ωB97M-V/C-PCM//B3LYP-D4 run on aqueous reaction Si(NH2)3-NHSiH3 + OH⁻ (Si–N scission, SiN_x cluster model), microsolvated by 3 extra waters, 1 mol/L etchant, associative route, not the most favorable path found (remark: this method missed its lab check; ωB97M-V's Si-N barriers are far below those from measured etch rates) finished: overall free-energy barrier ΔG‡ (25 °C, largest climb from the reactants or any earlier minimum) = 85.5 kJ mol⁻¹
LC-ωPBE-D3(BJ)/SMD//B3LYP-D4 run on aqueous cleavage of the Si-Si bond of SiF-Si across the dimer of a nine-atom cage cut from Si(100) and capped with H (a cluster model of silicon) by water, +3 explicit H2O, pure H2O, direct, no adduct (remark: this method missed its lab check; a lower path may exist) finished: overall free-energy barrier ΔG‡ (25 °C, largest climb from the reactants or any earlier minimum) = 100.7 kJ mol⁻¹, log10 k (Eyring, per bond, k in s⁻¹, 25 °C, pure water) = -4.8
PBE0-D3(BJ)/SMD//B3LYP-D4 run on the aqueous cleavage of the B-F bond of [B(OH)F2-F]⁻ by water (helped by HF), 3 further explicit waters, etchant at 1 mol/L, an alternative to the lowest path found, direct path with no adduct (remark: this method missed its lab check) finished: overall free-energy barrier ΔG‡ (25 °C, largest climb from the reactants or any earlier minimum) = 97.6 kJ mol⁻¹
ωB97M-V/SMD//B3LYP-D4 run on aqueous cleavage of the Si-O bond of Si(OH)2-O in the ring Si(OH)2O(SiH2O)3 (a cluster model of SiO2) by water (helped by H3PO4), microsolvated by 3 extra waters, 1 mol/L etchant, associative route, not the most favorable path found (remark: this method missed its lab check) finished: overall free-energy barrier ΔG‡ (25 °C, largest climb from the reactants or any earlier minimum) = 93.9 kJ mol⁻¹